Simulation summary

compound; symmetry; case; method; remark; mean distance from the doped site to its 24 nearest neighbours [Å]
cubic B6 Y1; Pm-3m, #221; Cr atom occupying an Y lattice site (Cr_Y), 1/4 substitution; r2SCAN meta-GGA; doubtful: the result may have an error that comes from the set-up or the analysis; 3.099